Compound & System & Functional & Remark & Hydrogen binding energy at εF = ε_VBM(Si), taking interstitial H at a depth of 8.3 Å in Si as the reference (positive when binding is favourable) [eV] \\
\hline
Si vacancy with added H near the interface of SiO2 on Si(001) (model 3) & depth in Si = 3.4 Å, relative to interface 1 & r²SCAN & one site in one model; a nearby site is lower; a lower state of another sort isn't counted; includes a wider rearrangement of the stack; its rebonding leaves an atom further out short of a bond; not checked against measurements & 1.74 \\